{"compound": "(0001)-oriented α-Al2O3 with its surface hydroxylated to 15.3 bridging OH per nm²", "system": "C atom (bonded to 3 H and O; one of 4 alike) of intact adsorbed Zr(OMe)4, 0.73 nm⁻² coverage", "method": "PBEsol ΔSCF on r2SCAN+rVV10 geometries", "remark": "not checked against measurements", "core-level C 1s binding-energy shift (relative to C bonded to 3 H and O in gaseous Zr(OMe)4) [eV]": -1.76}
{"compound": "4H-silicon carbide", "space_group": "P6_3mc", "system": "Ga-O pair (Ga_Si–O_C), 4H polytype, charge +1, on the Si site with 4 C at 1.89 to 1.90 Å and the C site with 4 Si at 1.88 to 1.90 Å, atom: C with 3 Si at 1.85 to 1.88 Å and 1 Ga at 1.94 Å, 1.9 Å from the defect", "method": "PBEsol ΔSCF on r2SCAN geometries", "remark": "such values missed their lab check", "C 1s core-level shift relative to the same site in the perfect crystal [eV]": 0.07, "C 1s core-level shift with respect to the site-averaged pristine bulk value [eV]": 0.10}
{"compound": "pristine TiN (100) facet", "system": "C atom (in CH3; bonded to 3 H, and to Ti of the surface; one of 2 alike) of the adsorbed product of the step AlMe2* → AlMe* + Me* (earlier: AlMe3 monomer dissociates at its bond to Me), 0.86 nm⁻² coverage", "method": "r2SCAN ΔSCF on r2SCAN+rVV10 geometries", "remark": "not checked against measurements; the program warned about the relaxation's electronic state; the product may have lower forms", "ΔBE(C 1s) vs. C bonded to 3 H and Al in AlMe3(g) (adsorbate-free surface work function added) [eV]": -3.87, "initial-state part of the C 1s shift (relative to C bonded to 3 H and Al in gaseous AlMe3, after adding the adsorbate-free surface's work function) [eV]": -1.30, "final-state (screening) part of the C 1s shift (relative to C bonded to 3 H and Al in gaseous AlMe3, after adding the adsorbate-free surface's work function) [eV]": -2.57}
{"compound": "α-cristobalite SiO2(101) with 4.9 Q³ silanols/nm²", "system": "C atom (bonded to 3 H and Ga; one of 2 alike) of intact adsorbed GaMe2Cl, 0.61 nm⁻² coverage", "method": "HSE06 ΔSCF on r2SCAN+rVV10 geometries", "remark": "not checked against measurements", "core-level C 1s binding-energy shift (relative to C bonded to 3 H and Ga in gaseous GaMe2Cl) [eV]": -0.90}
{"compound": "fluorinated m-HfO2(001) with 7.6 bridging F/nm²", "system": "C atom (in C6H15O3Si; bonded to 3 H and C; one of 3 alike) of reacted Si(OEt)4 (split into C6H15O3Si (on Hf and O) and C2H5O (on Hf)), 0.95 nm⁻² coverage", "method": "HSE06 ΔSCF on r2SCAN+rVV10 geometries", "remark": "not checked against measurements; one of several forms of this termination; the surface is metastable, as it has a lower form; other products may be lower", "C 1s binding energy shift vs. C bonded to 3 H and C in gas-phase TEOS [eV]": 0.38}